Calculated properties

Within r2SCAN + SOC, Sr2(C2HO4)2(C2O4)·2H2O (space group P21/c) is found to have a valence spin splitting of 0.00 meV, a valence spin splitting coefficient α of 0.00 eV Å, a conduction spin splitting of 0.00 meV and a conduction spin splitting coefficient α of 0.00 eV Å.